crystal; space group; functional; a-axis lattice constant [angstrom]; cell parameter along the c axis [angstrom]
rhombohedral Hf2CN; R-3m, no. 166; GGA-PBEsol; 3.223; 31.48